Calculated properties

We ran DFT (PBEsol) on a (010) slab of SnGe2SeTe2 [#8] (4.2 Å thick layer) and found that its γ_surf is 0.27 J/m^2.
When the (0001) surface of D024 HfPd3 [P63/mmc] (16.3 Å film) is calculated with DFT (PBE), the γ_surf is 1.53 J/m^2.
When a (11-20) slab of BeZn2S3 [#156] (5.5 Å thick layer) is calculated with PET-MAD-S 1.6 (machine-learned potential), the γ_surf is 0.55 J/m^2.
When a (111) slab of fluorite-type nickel disilicide (18.9 Å thick layer) is calculated with DFT (PBE), the γ_surf is 1.02 J/m^2.